Calculated properties

B4PAsSb2 (#121) by PBEsol => calculated maximum bandgap in the neighbourhood of the Fermi energy 0.621 eV, calculated energy separation between the highest filled and lowest empty states 0.621 eV
Pt2Pd7 (#162) by PBEsol => bulk elastic modulus 224 GPa
FeF2, (001) surface slab, around 10 angstroms thick, outermost fluorine swapped out for chlorine by LDA => ionization potential (IP) 5.80 eV
V12AlSn3 (#202) by r2SCAN => density of states within about 0.4 eV of the Fermi energy 1.202 states/eV per atom, enthalpy of mixing ΔH_mix from the Pm-3n end members V3Sn and V3Al -6.280 meV per atom
Pb2SeTe (I41/amd), (100) surface, 9.4 Å film by r2SCAN => conduction band minimum below the vacuum level 3.68 eV
Mn6Fe2Co3Ge (Amm2) by PET-OMat-S (machine-learned potential) => volume per atom 12.0 A^3/atom
TiSi2C3 (#156), neutral interstitial hydrogen atom, 54-atom supercell, referenced to the pure elements by LDA (remark: doubtful: it includes the strain energy of another functional's geometry) => defect formation enthalpy ΔHf 0.33 eV
kesterite Cu2ZnGeTe4, tin at the tellurium position, 1 out of 16 by r2SCAN => cell length a 6.010 Å, lattice parameter c 12.04 Å, average distance from the dopant site to its 4 nearest neighbors 2.623 Å, atomic volume change ΔΩ/Ω0 -0.111 %
AuAsTe (#29) by optB88-vdW (remark: doubtful: it includes the strain energy of another functional's geometry) => formation energy per atom 0.05 eV per atom
ordered Ta0.75Nb0.25Co2 (#115), neutral niobium-on-tantalum antisite defect (next to 12 Co and 4 Ta), 24-atom supercell, referenced to the pure elements by r2SCAN+rVV10 (remark: doubtful: it includes the strain energy of another functional's geometry) => defect formation enthalpy ΔHf 0.09 eV
MgTi4InN2(11-20) slab (#187), 7.6-Å-thick slab by PBEsol => WF 3.50 eV
U2AsN2 (P-3m1), (11-20) surface, 3.8 Å film by PBEsol => WF 3.12 eV
LaPbSbO6(11-20) slab (#149), 10.9-Å-thick slab by r2SCAN => calculated energy gap 2.13 eV
W3Cr2(101) slab (#123), 11.9-Å-thick slab by r2SCAN => magnetic moment 0.30 Bohr magnetons per atom
NbWMo2Si8 (#139), neutral molybdenum vacancy defect, supercell size: 24 atoms by WC => density of states within about 0.4 eV of the Fermi energy 0.289 states/eV per atom
LiVTiSe4 (#8) by MS-PBEl (remark: doubtful: it includes the strain energy of another functional's geometry) => formation energy per atom -1.05 eV per atom